Calculated properties

1. C₂H₄CdN₈O₂ in P1̄: r2SCAN+rVV10 shifted to the HSE06 gap RI at 589 nm (almost normal to the bc plane) 1.55, refractive index at 589 nm normal to the ab plane 1.88, n (E ∥ b, λ = 589 nm) 1.96
2. SrSc₄ in I4/mmm: r2SCAN largest sphere-integrated spin magnetic moment 0.63 μ_B
3. RhTeS in P2₁/c: r2SCAN imaginary part of the interband dielectric function at 3 eV 18, imaginary part of the interband dielectric function at 5 eV 7.1
4. La₃Al₄Ge₂ in C2/m: r2SCAN shear modulus 55.1 GPa, elastic modulus 132 GPa, transverse contraction ratio 0.20, calculated density 5.09 g/cm3, bulk modulus under hydrostatic loading 70.0 GPa, universal anisotropy index A^U 0.27
5. CuGeSiP3 in Cm: r2SCAN Bader volume averaged over Cu sites 14.0 Å³, Bader volume averaged over Ge sites 16.4 Å³, Bader volume averaged over Si sites 9.3 Å³, Bader volume averaged over P sites 23.7 Å³
6. C₆H₁₆N₂O₆P₂Pb in C2/c: r2SCAN+rVV10 formation energy from the elements -0.69 eV atom⁻¹
7. Rb₃HPo in Pm3̄m: r2SCAN+rVV10 formation energy from the elements -0.80 eV atom⁻¹
8. YAu₂Te₃ in C2/m: HSE06 calculated band-gap energy 0.00 eV
9. Ba₂Sn₃Bi₂ in C2/m: r2SCAN+rVV10 small-sphere absorption in water over the 400–700 nm range 14 μm²/μm³, small-sphere absorption in water over the 700–1350 nm range 4.8 μm²/μm³
10. BaGaIrO₆ in P312: r2SCAN electron mass m* in the basal (ab) plane 17 mₑ, electron effective mass along [001] 42 mₑ
11. Ca₂Rh₄AlSi₃ in P4̄m2: r2SCAN 3d-projected local density of states at the Fermi level per eV per calcium atom 0.32, 4d-projected local density of states at the Fermi level per eV per rhodium atom 0.37, 3p-projected local density of states at the Fermi level per eV per aluminum atom 0.41, 3p-projected local density of states at the Fermi level per eV per silicon atom 0.36
12. CdMoPoO₆ in P4̄2₁m: r2SCAN+rVV10 atomic volume 13.9 Å³/atom
13. UTiF₆ in Immm: r2SCAN+U shifted to the HSE06 gap refractive index n (λ → ∞) 1.62, electronic contribution to the dielectric constant 2.61, zero-frequency electronic birefringence Δn(0) 0.063, birefringence Δn at 589 nm 0.876, E_onset (direct absorption, α = 1/μm) 1.65 eV, calculated absorption onset energy minus bandgap 0.03 eV
14. Na₂TlTiBr₆ in P1: r2SCAN+U+rVV10 m_e* at 19° from [011̄] 5.8 mₑ, electron effective mass at 7° from the normal to the bc plane 8.0 mₑ, m_e* at 22° from [011] 10 mₑ
15. Y₂Ga₂Al₃ in C2/m: r2SCAN number of 4d electrons per yttrium atom in filled states 2.3, E_F-referenced center of mass of the occupied Y 4d partial DOS -1.98 eV, number of 4s electrons per gallium atom in filled states 1.0, E_F-referenced center of mass of the occupied Ga 4s partial DOS -6.85 eV, number of 4p electrons per gallium atom in filled states 2.3, E_F-referenced center of mass of the occupied Ga 4p partial DOS -2.97 eV
16. CoFeAlO₄ in P4₁: r2SCAN+U mean Bader charge on cobalt atoms 1.39 e, mean Bader charge on iron atoms 1.84 e, mean Bader charge on aluminum atoms 2.59 e, mean Bader charge on oxygen atoms -1.45 e